Calculated properties

We ran DD-PBE0 on HSE06 geometries on a substitutional Mo dopant in Si (silicon) (charge -1, spin 1/2, about D2d symmetry, nucleus: Si with 4 Si at 2.36 Å, 6.67 Å from the atom with the most spin, mean of 8 alike) (remark: the isotropic part lacks core polarization) and found that its Fermi-contact hyperfine coupling a for silicon-29 is 1.93 MHz and its ²⁹Si anisotropic hyperfine parameter b (with A∥ = a + 2b) is 0.04 MHz.
When Ta at the Σ7 (21-30)[0001] STGB in hcp Ru (1.64 at/nm² of solute) is calculated with GGA-PBEsol (remark: the same calculation in r2SCAN missed its lab check), the strongest-binding-site segregation energy, relative to the most stable site in bulk Ru (negative if bound) is -1.14 eV.
We ran rev-vdW-DF2//r2SCAN+rVV10 on the etch step (*O)2SiF2 + CH2F2(g) → (*O)SiF3 + *OCH2F (CH2F2 breaking the Si-O back bond; once the site has reacted with 1 HF) on a-SiO2 surface with OH coverage of 4.1 nm⁻² (Si center, neighbors before reaction F (1.57 Å), F (1.58 Å), O (1.60 Å) and O (1.61 Å), scission of the 1.61 Å bond, 1.45 nm² cell) (remark: not checked against measurements; one patch of a glass that a learned potential made; one site of one small amorphous model; the surface is metastable, as it has a lower form) and found that its energy change on adsorption of the intact reactant (negative if bound) is -0.45 eV, its reaction energy ΔE_r (product relative to isolated reactants) is -0.41 eV and its reaction energy ΔE at the best site identified (product minus isolated reactants) is -0.52 eV.
When SnF4 bound to hydroxylated α-Al2O3(0001), areal density of bridging OH 15.3/nm² (molecular adsorption, coverage 0.73 nm⁻²) is calculated with r2SCAN+rVV10 (remark: at best metastable, as a reacted form is lower in r2SCAN+rVV10; a bond of the surface opens), the slab deformation energy is 1.90 eV, the adsorbate preparation energy is 1.97 eV, the adsorbate-surface interaction energy E_int at the adsorbed geometry is -6.18 eV, the non-local van der Waals contribution to the adsorption energy is -0.34 eV, the change in zero-point energy upon adsorption is 0.04 eV and the maximum harmonic frequency of the adsorbate is 625 cm⁻¹.
When an O atom (bonded to 1 In, 1 Ga and 1 Zn; to 1 In, 1 Ga and 2 Zn without the defect; 2.60 Å from the defect) at an O vacancy holding two H (charge +2; as one H on metal and a hydroxyl; the missing O was bonded to 1 In, 1 Ga and 1 Zn; nearest metals Zn at 1.9 Å, Ga at 2.0 Å, In at 2.5 Å, Ga at 2.7 Å and Ga at 3.1 Å) in InGaZnO4 in the amorphous phase is calculated with LAK on r2SCAN geometries (remark: such values missed their lab check; a learned potential made the glass), the NQCC C_Q for ¹⁷O is 5.04 MHz.
When the reaction Ru(EtCp)2 → Ru(EtCp)* + EtCp* (Ru(EtCp)2 = bis(ethylcyclopentadienyl)ruthenium) at a full inhibitor layer of acetic acid (bound by AcOH → C2H3O* + O* + ½ H2; 3.9 per nm²) on bare Mo(110) (1.54 nm² cell) is calculated with optB88-vdW//r2SCAN+rVV10 (remark: not checked against measurements; from a constrained structure, not a true saddle; the top may be a constrained point on the way into the layer), the E_TS − E(separated reactants) is 1.46 eV and the inhibitor-induced shift in transition-state energy (inhibited minus uninhibited surface, each at its best site) is 3.64 eV.
When HfCl4 adsorbed on a full inhibitor layer of butylamine (bound by BuNH2 → C4H11N*; 1.7 per nm²) on amorphous Si3N4 with 4.3 NH2 and 4.3 NH per 100 Å² of surface (cell footprint 1.16 nm², gas pressure set to 10 Pa) is calculated with transition-state theory on rev-vdW-DF2//r2SCAN+rVV10 (remark: not checked against measurements; one patch of a glass that a learned potential made; the slab has a lower form; with estimated vibrations), the lg θ_eq for molecular adsorption at 250 °C, with no reactions considered is 0.0.
When the gas-phase reaction Mg(tBu)2 → Mg(tBu) + tBu is calculated with a collision-limit estimate on ωB97M-V//PBE0-D3(BJ) (remark: not checked against measurements), the upper bound on log10(k∞/s⁻¹) at 200 °C is -1.4, the upper bound on log10(k∞/s⁻¹) at 300 °C is 2.3 and the upper bound on log10(k∞/s⁻¹) at 400 °C is 4.9.
We ran RPBE//rev-vdW-DF2 on the reaction SiH3N(CH3)2* → SiH2N(CH3)2* + H* on Si-terminated ZrSi2(021) (axes c < a < b) (remark: not checked against measurements) and found that its ΔE_rxn (species adsorbed separately) is -1.13 eV.
We ran HSE06 ΔSCF on r2SCAN+rVV10 geometries on a Zn atom (in C2H5Zn; bonded to C, and to 2 O of the surface) of the adsorbed product of the step O-H* + ZnEt2 → O-ZnEt* + C2H6 on HfO2(-111) (monoclinic, hydroxylated, 2.3 terminal OH nm⁻² + 2.3 bridging OH nm⁻²) (adsorbed at a surface density of 0.76 × 10¹⁴ per cm²) (remark: its lab check passed, but had no case like this; its calibration, in a metal, may not carry over; the product may have lower forms) and found that its Zn 2p3/2 core-electron binding energy (CEBE) from the adsorbate-free substrate's vacuum level on a scale anchored to one measured line is 1026.89 eV.
When the N–Sr complex (N(O)–Sr(Hf)) in ordered Hf0.5Zr0.5O2 (Pc, No. 7) (polar orthorhombic phase, Hf and Zr in alternate (001) planes, charge 0, at a 3-fold site of O, C1 symmetry, local vibrational mode: the only one, mainly a stretch of O-N) is calculated with r²SCAN (remark: its lab check passed, but had no case like this), the ν_harm(¹⁵N) − ν_harm(¹⁴N) for isotopic substitution of the defect N is -18.0 cm⁻¹ and the harmonic isotopic shift on replacing ¹⁶O with ¹⁸O at a site 1.39 Å from the defect's N is -26.0 cm⁻¹.
We ran transition-state theory on optB88-vdW//r2SCAN+rVV10 on the reaction [C4H10O3P]H* + MoO2Cl2 → [C4H10O3P]MoOCl2(OH)* at a full inhibitor layer of butylphosphonic acid (bound by BuPO3H2 → PC4H10O3* + ½ H2; 5.4 per nm²) on clean W(110) (cell footprint 1.48 nm², gas pressure set to 10 Pa) (remark: not checked against measurements; with estimated vibrations) and found that its log10(k_rev/s⁻¹) at 400 °C is 11.2.
We ran RPBE//rev-vdW-DF2 on the reaction SiF3N(CH3)2* → N(CH3)2* + SiF3* on Si-terminated NbSi2(10-12) (remark: not checked against measurements) and found that its ΔE_rxn (species adsorbed separately) is -0.48 eV.
When the reaction Si3H8* → SiH3SiH2* + SiH3* on Si-terminated CoSi2(111) precovered with 16.1 Si per nm² (1.12 nm² cell) is calculated with r2SCAN+rVV10//rev-vdW-DF2 (remark: the same calculation in rev-vdW-DF2 missed its lab check on clean surfaces' barriers), the forward barrier E_a,fwd, referenced to the adsorbed reactant is 0.91 eV, the reverse reaction barrier with respect to separately adsorbed products is 2.30 eV, the transition-state energy relative to the gas-phase reactant is 0.43 eV and the change in apparent activation energy relative to the clean surface, both measured from the gas phase is 0.19 eV.
We ran transition-state theory on rev-vdW-DF2//r2SCAN+rVV10 on the reaction Hf(NO3)4 → HfN4O12* (with its ring open) at a full inhibitor layer of aniline (bound by aniline → C6H6N* + ½ H2; 5.4 per nm²) on clean Cu(111) (cell footprint 1.48 nm², gas pressure set to 10 Pa) (remark: not checked against measurements; a surface atom is drawn up, over an unknown barrier; an unconfirmed saddle; its electronic state is in doubt; with estimated vibrations) and found that its Arrhenius activation energy of the reaction from the adsorbed state at 250 °C is 1.42 eV, its log10[k(250 °C)/s⁻¹] for the adsorbed precursor state reacting is -0.7, its log10(k_rev/s⁻¹) at 250 °C is 4.3 and its log10 of the forward turnover frequency in s⁻¹ at 250 °C, neglecting the reverse reaction is -10.9.
We ran HSE06+rVV10 on r2SCAN+rVV10 geometries on Cs single atom on suspended monolayer h-BN with a single V_B defect (remark: not checked against measurements) and found that its energy barrier for passing through the monolayer from the landing site is 8.25 eV.
When the reaction Sc(C2H4)Cp2* → ScCp2* + C2H4* on Al/Sc-terminated Al3Sc(111) is calculated with optB88-vdW//rev-vdW-DF2 (remark: this method puts whole depositions too far uphill), the ΔE_rxn (species adsorbed separately) is -0.33 eV.
When an O vacancy in amorphous In-Ga-Zn oxide (In:Ga:Zn = 1:2:1) (171-atom sample no. 7) is calculated with DD-PBE0 (remark: a learned potential made the glass; not checked against measurements), the defect level +2/0 below E_C (positive = below the CBM), with each charge state at its minimum-energy site is 0.28 eV.
When B-substituted wurtzite AlN (16.7% of all cation sites) with neighboring c-plane cation layers filled one by one (fully relaxed Al40B8N48 supercell, single-domain) is calculated with r2SCAN+rVV10 (remark: not checked against measurements), the elastic constant C11 is 375 GPa, the elastic constant C12 is 126 GPa, the elastic constant C13 is 112 GPa, the elastic constant C33 is 399 GPa and the elastic constant C44 is 120 GPa.
When an O atom (bonded to 1 In and 2 Ga at 1.85 to 2.14 Å) in amorphous In-Ga oxide (In:Ga = 1:1) (defect-free, quenched sample 3) is calculated with HSE06 on r2SCAN geometries (remark: such values missed their lab check; a learned potential made the glass), the NQCC C_Q for ¹⁷O is 5.91 MHz.
When Hf0.5Zr0.5O2 in the polar orthorhombic Pca2_1 phase ((111) film, equibiaxial strain +3%, one SQS realization, cell contents Hf16Zr16O64) is calculated with r²SCAN (remark: not checked against measurements), the a-axis lattice parameter is 5.343 angstrom, the b lattice parameter is 5.117 angstrom and the c-axis lattice constant is 5.125 angstrom.
When a Ga atom (with a share of the trapped electrons; neighbours O at 1.86, 1.87 and 1.89 Å; nearest metal Ga at 2.40 Å; 2.95 Å from the defect) at interstitial H (charge -1; as a hydroxyl; nearest metals Zn at 2.6 Å, In at 2.6 Å, In at 2.7 Å, Ga at 3.0 Å and Ga at 3.1 Å) in amorphous In-Ga-Zn-O (In:Ga:Zn = 1:3:2) is calculated with r²SCAN (remark: not checked against measurements; a learned potential made the glass; metals trap two of the electrons, and in HSE06 such forms are almost never as stable as charge +1; without the cell's charged background, about 0.2 eV higher per unit of positive charge; with the core hole its sign may differ), the initial-state Ga 1s core-level shift (CLS) from the mean Ga binding energy in the defect-free film is -0.19 eV and the Ga 1s BE shift (initial state only, same atom, defective minus pristine) is -0.19 eV.
When SiHCl2(a) → SiCl2(a) + H(a) on the Si-terminated (110) face of Mo3Si is calculated with rev-vdW-DF2, the Si-H separation at the saddle point for the dissociating bond is 1.99 angstrom, the imaginary frequency of the transition state (magnitude, rigid slab) is 424 cm⁻¹, the net charge on the adsorbate at the saddle point (Bader partitioning) is -0.47 e and the zero-point energy correction to the forward activation energy is -0.07 eV.
When the dissociative (e,2e) ionization of gas-phase Zn(GeH3)Cl to GeH3⁺ and neutral ZnCl is calculated with PBE0-D3(BJ)//ωB97X-D3(BJ) (remark: not checked against measurements), the E_th (thermochemical, 0 K) is 10.93 eV.
We ran LC-ωPBE-D3(BJ)/SMD//B3LYP-D4 on Ge-Si bond breaking by H3PO4(aq) in SiGe modeled as a GeH2(SiH3)-SiH3 cluster (3 additional explicit water molecules, 1 M etchant, direct pathway without adduct formation) (remark: this method missed its lab check) and found that its reactant-complex free energy at 25 °C, referenced to the free reactants is 29.8 kJ mol⁻¹, its transition-state free energy at 25 °C for germanium–oxygen bond formation, germanium–silicon bond cleavage and 3 hydrogen transfers, referenced to infinitely separated reactants is 191.2 kJ mol⁻¹ and its ΔG_PC relative to isolated reactants (T = 25 °C) is 20.1 kJ mol⁻¹.
When wurtzite ZnO containing 8.33 at.% manganese relative to total cations (no applied stress, one SQS realization with cell contents Zn44Mn4O48, uniformly poled (one domain)) is calculated with HSE (remark: not checked against measurements), the elastic constant C11 is 207 GPa, the elastic constant C12 is 120 GPa, the elastic constant C13 is 105 GPa, the elastic constant C33 is 212 GPa and the elastic constant C44 is 41 GPa.
We ran r2SCAN+rVV10 on the reaction H* + H* → H2(g) (recombinative desorption) at the two atoms of one dimer (Si-H and Ge-H) on chlorine-passivated (2×1) reconstruction of the silicon (001) surface, outside the reaction site (2.36 nm² simulation cell) (remark: other bonds change too; the surface rearranged as it relaxed) and found that its R(H-H) in the transition-state geometry, new bond is 1.04 angstrom, its TS bond length of the Si–H bond that is cleaved is 1.64 angstrom, its TS bond length of the Ge–H bond that is cleaved is 2.10 angstrom and its minimum possible magnitude of the imaginary frequency at the saddle point is 984 cm⁻¹.
When interstitial H next to interstitial H in beta-Ga2O3 (C2/m) (charge 0, Cs symmetry, local vibrational mode: the highest of 4, mainly a stretch of H-H) is calculated with r²SCAN (remark: the structure may be metastable in r2SCAN), the change in harmonic vibrational wavenumber upon substituting deuterium for both hydrogen atoms in the defect is -1285.1 cm⁻¹ and the harmonic H/D frequency ratio with both H atoms of the defect replaced by D is 1.414.
We ran PBE0-D3(BJ)//ωB97X-D3(BJ) on the gas-phase ion-pair formation e⁻ + Zr(OMe)4(OH2) → Zr(OMe)3(OH2)⁺ + OCH3⁻ + e⁻ (remark: not checked against measurements) and found that its E_th (thermochemical, 0 K) is 7.81 eV.
When gaseous HfEtCl3 (name: trichloro(ethyl)hafnium) is calculated with ωB97M-V//ωB97X-D3(BJ), the C 2p contribution to the orbital from which the electron is removed in vertical ionisation is 62 %, the Hf 5d contribution to the orbital from which the electron is removed in vertical ionisation is 14 %, the H 1s contribution to the orbital from which the electron is removed in vertical ionisation is 12 % and the RMS radius of the vertically ionized orbital is 1.6 angstrom.
We ran DFT-LDA on wurtzite Al0.75Sc0.25N co-doped with Be on 8.33% of cation sites and O on 8.33% of anion sites (zero pressure, one Al32Sc12Be4N44O4 SQS) and found that its piezoelectrically stiffened longitudinal sound velocity along the c axis is 8.96 km s⁻¹.
We ran rev-vdW-DF2 on an ordered monolayer of the thiol C10H5F17S (R-SH → RS* + H*, R = 1H,1H,2H,2H-perfluorodecyl, H* on a surface anion) on bare (-111) surface of the monoclinic polymorph of ZrO2 (surface density 3.38 molecules per nm², 3 in each cell) (remark: not checked against measurements; protons moved, so the layer isn't quite the equation's product) and found that its monolayer formation energy per molecule from the uncoated substrate and the vapor (negative values favorable) is -1.81 eV and its reaction energy per unit area relative to the uncoated surface and gas-phase molecules (negative = favorable) is -6.1 eV/nm².